The O atom (of those within 4 Å) whose 1s level changes most at an O vacancy holding two H (charge 0) in amorphous-phase InGaZnO4 was studied in r²SCAN (remark: such values missed their lab check; a learned potential made the glass; some sites aren't minima in HSE06; some sites include a lasting rearrangement of the glass), where its size of the quadrupole coupling C_Q of ¹⁷O (mean over 15 sites) equals 3.97 MHz, its size of the quadrupole coupling C_Q of ¹⁷O (lowest of 15 sites) equals 1.64 MHz, its size of the quadrupole coupling C_Q of ¹⁷O (highest of 15 sites) equals 5.23 MHz and its scatter (1σ) of the size of the quadrupole coupling C_Q of ¹⁷O (over 15 sites) equals 1.10 MHz.